Calculated properties

## In2O3 with an amorphous structure, In atom (bonded to 7 O; to 6 O without the defect; 2.59 Å from the defect) at interstitial H (charge -1; as a hydroxyl; nearest metals In at 2.6 Å, In at 2.7 Å, In at 2.7 Å, In at 2.9 Å and In at 2.9 Å)
r2SCAN meta-GGA results
remark: such values missed their lab check, which had only other elements; a learned potential made the glass; metals trap two of the electrons, and in HSE06 such forms are almost never as stable as charge +1; includes a lasting rearrangement of the glass
¹¹⁵In quadrupole coupling C_Q (eQV_zz/h): 185 MHz
η (EFG): 0.54

## amorphous ternary oxide containing gallium and zinc in a mole ratio of 2 to 1, O atom (bonded to 2 Ga and 1 Zn; 3.14 Å from the defect) at an O vacancy holding one H (charge -1; as H on metal; the missing O was bonded to 2 Ga and 1 Zn; nearest metals Ga at 1.6 Å, Zn at 1.8 Å, Ga at 3.1 Å, Zn at 3.4 Å and Ga at 3.5 Å)
r2SCAN meta-GGA results
remark: not checked against measurements; a learned potential made the glass; metals trap two of the electrons; without the cell's charged background, about 0.2 eV higher per unit of positive charge; with the core hole its sign may differ
ΔE_B(O 1s, initial state) with respect to the pristine-film O average: -0.31 eV
initial-state O 1s core-level binding energy shift relative to the same atom in the defect-free structure: -0.41 eV

## supported antimony cluster of 3 atoms on uncovered CoSi2(111) (Si-Co-Si trilayer-terminated), minimum-energy piled-up or vertical arrangement
r²SCAN+rVV10 results
d_min(Sb-Sb) in the cluster: 2.73 Å
shortest distance to a surface Si atom: 2.56 Å
net Bader charge of the cluster: 0.19 e
cluster net spin magnetic moment from Hirshfeld analysis: 0.0 μ_B
adhesion energy from a single-point free-cluster reference at the supported geometry (positive if bound): 5.27 eV

## ZrO2(-111) (monoclinic, clean surface), F atom (bonded to C, and to Zr of the surface; one of 2 alike) of intact adsorbed octafluorocyclobutane, coverage 0.75 × 10¹⁴ cm⁻²
r²SCAN+rVV10 results
internuclear distance of the fluorine-carbon bond: 1.35 Å
F–Zr bond length to the surface: 2.68 Å
z coordinate relative to the highest non-hydrogen atom of the slab without adsorbate: 1.6 Å

## amorphous ternary oxide containing indium and gallium in a mole ratio of 1 to 5, O atom (bonded to 1 In and 2 Ga; 3.02 Å from the defect) at an O vacancy holding two H (charge +2; as one H on metal and a hydroxyl; the missing O was bonded to 3 Ga; nearest metals Ga at 1.8 Å, Ga at 2.1 Å, Ga at 2.1 Å, Ga at 3.1 Å and Ga at 3.6 Å)
HSE06 on r²SCAN geometries results
remark: such values missed their lab check; a learned potential made the glass
¹⁷O quadrupole coupling constant (C_Q): 5.57 MHz

## bare AlSb(110), reaction SiH4(g) → SiH3* + H* (dissociative adsorption; SiH3 goes to the Sb atom and H to the Al atom) at two bonded surface atoms (bare Al and bare Sb), slab model with a 1.61 nm² lateral cell
transition-state theory on r²SCAN+rVV10 results
remark: this method missed its lab check on barriers
common logarithm of the barrier-crossing frequency per free site, in s⁻¹, from the gas at 1 Torr and 400 °C: -2.4
common logarithm of the barrier-crossing frequency per free site, in s⁻¹, from the gas at 1 Torr and 550 °C: -1.4
common logarithm of the barrier-crossing frequency per free site, in s⁻¹, from the gas at 1 Torr and 700 °C: -0.7
log10 of the surface reaction rate constant in s⁻¹, starting from the adsorbed state, at 400 °C: 4.2
log10 of the surface reaction rate constant in s⁻¹, starting from the adsorbed state, at 550 °C: 5.6
log10 of the surface reaction rate constant in s⁻¹, starting from the adsorbed state, at 700 °C: 6.6

## α-cristobalite SiO2(101) with 4.9 single silanols per nm², C atom (in C6H18N3Ta; bonded to 3 H and N; one of 6 alike) of the adsorbed product of the step O-Ta(NMe2)4* + H → O-Ta(NMe2)3* + HNMe2 (earlier: Ta(NMe2)5 binds at O-H and loses NMe2 as HNMe2), coverage 0.61 per nm²
PBEsol ΔSCF on r²SCAN+rVV10 geometries results
remark: not checked against measurements; the product may have lower forms
core-level C 1s binding-energy shift relative to C bonded to 3 H and N in gaseous Ta(NMe2)5: 0.39 eV

## β-Si3N4(0001) with 6.0 F and 6.0 NH per nm², band of the antisymmetric Si-N stretch of NH bonded to two Si (mixed with the bend of NH bonded to two Si; Si-F stretch of F bonded to Si; 9 modes per cell), 1.5 nm² cell
rev-vdW-DF2 results
remark: not checked against measurements
infrared band strength per cell for out-of-plane polarisation: 15 km/mol

## 3C-carborundum [F-43m], B_{C}–B_{C}, 3C, q = -1, S = 1/2, approx. C2v
HSE06 hybrid DFT results
total spin population on the B atoms: 0.48 electrons
total spin population on the C atoms: 0.25 electrons
total spin population on the Si atoms: 0.27 electrons

## amorphous ternary oxide containing indium and zinc in a mole ratio of 1 to 5, Zn atom (bonded to 4 O at 1.92 to 2.06 Å), pristine, quenched model 5
LAK on r²SCAN geometries results
remark: such values missed their lab check; a learned potential made the glass
electric quadrupole interaction constant C_Q(⁶⁷Zn): -17.9 MHz

## rhenium at the coincidence-lattice interface of copper (111) with the nitrogen-terminated (0001) face of WC-type TaN, areal solute density 1/0.66 nm⁻², commensurate 4:3 surface cells, θ = 30°, ε(TaN) = -0.6%, -0.6%
r2SCAN meta-GGA results
remark: not checked against measurements; an idealized interface, with no sites tried inside the TaN
E_seg at the most favorable segregation site, relative to a substitutional site in bulk Cu (negative if bound): -0.93 eV

## hafnium metal [P6_3/mmc], Na diffusing by the vacancy mechanism, replacing hafnium, with a hafnium-site vacancy as its partner
r2SCAN meta-GGA results
remark: this method missed its lab check on differences between solutes
activation energy for diffusion including vacancy formation, thermal equilibrium vacancies: 3.46 eV
extrinsic diffusion activation energy (fixed vacancy concentration): 0.93 eV

## ligand redistribution RhCl3(g) + SiH2Cl2(g) → RhHCl2(g) + SiHCl3(g)
ωB97M-V//ωB97X-D3(BJ) results
remark: not checked against measurements; a ground state's spin is unsure
heat of reaction ΔH at 298 K: -118.0 kJ/mol
free enthalpy of reaction Δ_rG at 100 °C and 1 bar: -122.5 kJ/mol
free enthalpy of reaction Δ_rG at 200 °C and 1 bar: -123.9 kJ/mol
free enthalpy of reaction Δ_rG at 300 °C and 1 bar: -125.4 kJ/mol
free enthalpy of reaction Δ_rG at 400 °C and 1 bar: -127.0 kJ/mol

## one Hf adatom at the A step of Ag(111), the step with a square microfacet
transition-state theory on RPBE with r²SCAN+rVV10's prefactor results
remark: the same calculation in r2SCAN+rVV10 missed its lab check on barriers; the adatom is metastable, as it's lower once it enters or rearranges the surface
jump rate per path parallel to the step at its foot, 25 °C: 710000 s⁻¹
jump rate per path parallel to the step at its foot, 100 °C: 1.4e+07 s⁻¹
jump rate per path parallel to the step at its foot, 250 °C: 4.4e+08 s⁻¹
jump rate per path parallel to the step at its foot, 400 °C: 3e+09 s⁻¹

## O vacancy with added F near the interface of monoclinic HfO2(001) on amorphous SiO2, within monoclinic HfO2, 5.9 Å away from interface no. 1
HSE06 hybrid DFT results
remark: one site in one model
net spin moment of the cell at charge -1: 0.00 μ_B
shortest bond length of the F atom, to Hf, charge state -1: 2.188 Å
IAO charge on the fluorine atom (q = -1): -0.48 e

## acid hydrolysis of the Si–O bond in the SiO2 cluster model Si(OSiH3)(OH)2-OH by aqueous H3O⁺, microsolvated by 3 extra waters, 1 mol/L etchant, associative route
DLPNO-CCSD(T)/CBS//B3LYP-D4 plus ωB97M-V/SMD solvation results
remark: this method missed its lab check; probably too high, as the hydronium must stay beside the bond
effective activation Gibbs energy at 25 °C (maximum rise above the lowest preceding minimum, reactants included): 76.9 kJ/mol
log10 of the pseudo-first-order Eyring rate constant per bond in s⁻¹ at 25 °C and 1 mol/L etchant: -0.7

## aluminium nitride, Sb_{N}, N↑ − N↓ equivalent to 1 μB at q = +1 and 0 μB at q = 0
DD-r²SCAN results
charge-state transition level (+/0) referenced to the VBM: 2.47 eV
charge-state transition level (+/0) under the CBM: 4.18 eV

## amorphous InGaZnO4 with 6.9 OH per nm², Cl atom (in Cl4Ta; bonded to Ta; accepting an H bond from O; one of 2 alike) of reacted TaCl5 (split into Cl4Ta (on In and O) and Cl (on Ga)), coverage 0.86 per nm²
r²SCAN ΔSCF on r²SCAN+rVV10 geometries results
remark: not checked against measurements; one small patch, and a learned potential made the glass; the surface is metastable, as it has a lower form; other products may be lower
E_B(Cl 2p3/2) minus mean E_B of the 5 Cl bonded to Ta in gaseous TaCl5: -2.44 eV
initial-state Cl 2p3/2 core-level shift vs. Cl bonded to Ta in gas-phase TaCl5, averaged over 5 such atoms: -1.54 eV
screening-induced part of the Cl 2p3/2 core-level shift relative to the average of 5 Cl atoms bonded to Ta in free TaCl5 molecules: -0.90 eV

## amorphous In-Ga oxide (In:Ga = 3:1), In atom (bonded to 5 O; 2.65 Å from the defect) at an O vacancy holding one H (charge +1; as H on metal; the missing O was bonded to 3 In and 1 Ga; nearest metals In at 2.0 Å, In at 2.1 Å, Ga at 2.1 Å, In at 2.7 Å and Ga at 3.7 Å)
LAK on r²SCAN geometries results
remark: such values missed their lab check, which had only other elements; a learned potential made the glass; the sign means little, as η is near 1
¹¹⁵In quadrupole coupling C_Q (eQV_zz/h): -207 MHz

## Al3 Ni2 [P-3m1], Ge_{Al}, lowest-energy inequivalent site, rich limits bounded by the elemental phases or spontaneous vacancy formation, competing compounds not considered
optB86b-vdW on r²SCAN geometries results
remark: not checked against measurements
heat of solution of bulk germanium at the Ni-rich limit: -0.60 eV
heat of solution of bulk germanium at the Al-rich limit: 0.43 eV

## single Cs atom on freestanding 1H-NbS2 monolayer with an S divacancy formed by removing the top and bottom S atoms of one column
r²SCAN+rVV10 on rev-vdW-DF2 geometries results
remark: not checked against measurements; noisy, as this method makes the sheet falsely magnetic
through-plane migration barrier across the sheet from the landing site: 4.91 eV

## titanium trialuminide [I4/mmm], Mn diffusing by the vacancy mechanism, from substitutional Mn on the Al sublattice plus an Al vacancy, the most stable pair having Mn on an Ti site
r2SCAN meta-GGA results
q_Bader(Mn) at the transition state: -0.37 e
magnetic moment of Mn at the transition state: 3.58 μ_B
relaxation volume at the saddle point: -1.0 Å3
shortest Mn-Al interatomic distance at the saddle point: 2.65 Å
shortest Mn-Ti interatomic distance at the saddle point: 2.81 Å

## the reaction H2* → 2 H* on Mo(110) precovered with 1.8 CH2CHCHCH2 per nm², 1.12 nm² cell
r²SCAN+rVV10//rev-vdW-DF2 results
remark: not checked against measurements; the layer has a lower arrangement that the search missed
surface reaction energy ΔE, each adsorbate in its own cell: -1.33 eV

## ditantalum carbide [P-3m1], Pt_{C}, Δμ_i ≤ 0 and vacancy E_f ≥ 0 as the only bounds on the rich limits, no limits from other compounds
RPBE on r²SCAN geometries results
remark: not checked against measurements
heat of solution of bulk platinum at the Ta-rich limit: 4.19 eV
heat of solution of bulk platinum at the C-rich limit: 6.18 eV

## the reaction SiH3Cl* → SiH3* + Cl* on Ni-terminated δ-Ni2Si(100) (axes b < a < c) precovered with 5.7 CO per nm², 1.05 nm² cell
harmonic transition-state theory on rev-vdW-DF2 results
remark: this method missed its lab check on clean surfaces' barriers; the barrier may be too high, as the path starts above the reactants' lowest state; the layer rearranges into a higher form than its reference, and a lower one may exist; no saddle was found on the path
log10 of the unblocked reaction probability per gas-surface encounter at 300 °C (no blocking by the layer): -0.1

## amorphous In-Ga-Zn oxide (In:Ga:Zn = 1:3:2), Zn atom (bonded to 4 O; 3.92 Å from the defect) at interstitial H (charge -1; as H on metal; nearest metals Ga at 1.8 Å, In at 2.1 Å, Ga at 2.5 Å, Zn at 2.6 Å and Ga at 2.6 Å)
HSE06 on r²SCAN geometries results
remark: such values missed their lab check; a learned potential made the glass; usually not the lowest form at this charge
electric quadrupole interaction constant C_Q(⁶⁷Zn): 28.1 MHz

## amorphous indium gallium zinc oxide with an atomic ratio of In:Ga:Zn = 1:1:4, H atom (neighbours Zn at 1.63 Å (which has 3 O), Ga at 1.85 Å (4 O); nearest O at 2.50 and 2.60 Å) at an O vacancy with one H 3.8 Å away (charge -1; as H on metal; the missing O was bonded to 1 In, 1 Ga and 2 Zn; the metals nearest to the vacant site are Zn at 1.6 Å, In at 1.6 Å, Zn at 2.1 Å, Zn at 2.4 Å and Ga at 2.9 Å)
HSE06 on r²SCAN geometries results
remark: such values missed their lab check, which had only other elements; a learned potential made the glass; it may ionize in a larger cell; metals trap two of the electrons, and in HSE06 such forms are almost never as stable as charge +1
C_Q (e²qQ/h) of ²H: 0.051 MHz
η (EFG): 0.68

## amorphous-phase GeS2, reaction S-S + NH3 → S-NH2 + H-S of one molecule with one S-S bond, bond length 2.02 Å at one typical site, S under attack bonded to 1 S and 1 Ge, leaving S to 1 S and 1 Ge, inclined 105° to the bond
PBE0-D3(BJ) on r²SCAN+rVV10 geometries results
remark: not checked against measurements; a learned potential made the glass
energy of the unreacted molecule adjacent to the bond vs. the isolated molecule and guest-free glass: -0.35 eV

## V_O–H complex near the a-SiO2/a-InGaZnO4 interface, 3.1 Å into the a-InGaZnO4 from interface 2
r2SCAN meta-GGA results
remark: one site in one model; the passivant doesn't stay bonded at the defect; its depth differs with its charge; this method missed its lab check
length of the O-H bond, charge +3: 1.004 Å
harmonic O-H stretch wavenumber, charge state +3: 2951 cm⁻¹
anharmonic O-H stretch vibration wavenumber, q = +3: 2507 cm⁻¹
harmonic vibrational frequency of the O-D stretch, charge +3: 2149 cm⁻¹
anharmonic O–D stretching-mode wavenumber (q = +3): 1922 cm⁻¹

## Rh(111)/Ru(0001) (coherent interface, interfacial solute: Ti), interfacial solute density of one atom per 0.75 nm², 1:1 surface cells in coincidence at 0°, ruthenium layer strained by -0.6% and -0.6%
DFT (PBEsol) results
remark: the same calculation in r2SCAN missed its lab check; an idealized interface, with no sites tried inside the Ru; the conductor would break within itself first
Rice-Wang change in cleavage work per impurity atom (negative when embrittling), impurity left on the Ru side of the cleaved interface: 1.63 eV

## clean (111) surface of rhodium, C atom (bonded to O and Co, and to Rh of the surface; one of 4 alike) of intact adsorbed dicobalt hexacarbonyl tert-butylacetylene, coverage 1.01 × 10¹⁴ cm⁻²
RPBE ΔSCF on r²SCAN+rVV10 geometries results
remark: its lab check passed, but had no case like this; partly dissociated, with a bond stretched by over 18%; at best metastable, as a reacted form is lower
C 1s BE (vs. E_F, one-point calibration to experiment): 285.36 eV

## zinc-blende InP [F-43m], O on P's site next to a vacancy of In, charge -1, spin 1/2, about Cs symmetry
r²SCAN on HSE06 geometries results
total spin population on the In atoms: 0.03 electrons
total spin population on the O atoms: 0.00 electrons
total spin population on the P atoms: 0.97 electrons